Simulation summary

- free-standing TiO2 in the rutile structure (P42/mnm, (100) slab, thickness = 6 cation layers), 2×2 surface unit cell, area 54 Å², HF adsorbed on both sides, 3 on each: r2SCAN+rVV10 (remark: not checked against measurements; these methods wrongly put other TiO2 phases below rutile) excess energy over bulk rutile (space group P42/mnm) and isolated HF at 0 K -54.1 meV per cation